Calculations on ZrO2:Lu (6.25 cat%) in the monoclinic P21/c phase with compensating V_O on 1.56% of sites (Zr30Lu2O63 SQS supercell, one configuration, matched to the polar phase's (001) plane at +2% biaxial strain, own lowest-energy orientation) with HSE06 on r2SCAN+rVV10 geometries (remark: not checked against measurements) yield a highest filled level relative to the polar Pca21 film's (aligned at the anions) of 0.07 eV and a lowest empty level relative to the polar Pca21 film's (aligned at the anions) of 0.23 eV.